DFT results

Compound & Symmetry & Case & Method & Remark & Result \\
\hline
MgBiSeS & R3m & - & DFT (r2SCAN) & - & mean atomic volume 23.0 Å^3/atom \\
Ag$_{3}$Co$_{4}$Ni & R-3m & - & DFT (r2SCAN) & - & enthalpy of formation 0.40 eV per atom \\
FeMn$_{3}$Ni$_{4}$ & P4/mmm & - & rVV10 & - & total magnetic moment per atom 2.05 μB per atom \\
MoReSe$_{4}$ & - & isolated sheet & DFT (r2SCAN) & - & unit-cell edge length a 3.262 Å; b 5.798 Å; nearest-neighbor distance averaged over all atoms 2.510 Å; z$_{max}$ − z$_{min}$ of the atomic positions 3.506 Å; smallest first-neighbour distance of selenium 2.490 Å; largest Se–ligand distance in the first coordination shell 2.598 Å \\
BGaO$_{4}$Sr & Pnma & - & MACE-MPA-0 (machine-learned potential) & - & incompressibility 111 GPa \\
AgH$_{2}$O$_{4}$P & Fdd2 & - & DFT (r2SCAN) & - & m$_{e}$* 0.49 mₑ \\
BaCaCdP2 & Cmc21 & on the lattice of BaCaZnP2 & B1WC & - & calculated min. direct gap 1.867 eV \\
FeNi$_{6}$Pt$_{2}$ & C2/m & - & EAM (force field) & - & incompressibility 183 GPa \\
PtS$_{4}$Ti & I4$_{1}$md & - & rSCAN & doubtful: it includes the strain energy of another functional's geometry & enthalpy of formation -0.71 eV per atom \\
Fe6CoMn2Ni3 & P4mm & - & DFT (PBEsol) & doubtful & mean atomic volume 10.6 Å^3/atom \\
ordered In$_{0.2}$Sc$_{0.8}$N & I4/m & -0.75% biaxial strain in the (001) plane & DFT (r2SCAN) & - & harmonic mean of the directional hole effective masses 0.458 mₑ; ΔE vs. the undeformed cell 1.924 meV/atom; average in-plane normal stress (+ tensile, − compressive) -3.239 GPa \\
Ge$_{4}$PbSn & P3m1 & - & WC & doubtful: it includes the strain energy of another functional's geometry & enthalpy of formation 0.15 eV per atom \\
Ag$_{4}$Co$_{3}$IrTe$_{8}$ & R-3m & -1% biaxial strain in the (0001) plane & hybrid DFT (HSE06) & - & ΔE vs. the undeformed cell 2.156 meV/atom; average in-plane normal stress (+ tensile, − compressive) -1.307 GPa \\
AlCu$_{6}$GaO$_{8}$Pt & F-43m & - & hybrid DFT (HSE06) & - & total magnetic moment per atom 0.35 μB per atom \\
Pb2MgSe3 & Immm & +3% biaxial strain in the (001) plane & DFT (r2SCAN) & - & mean atomic volume 27.7 Å^3/atom \\
BaBiO$_{6}$ScSr & R3 & - & DFT (PBEsol) & - & m$_{e}$* 0.60 mₑ \\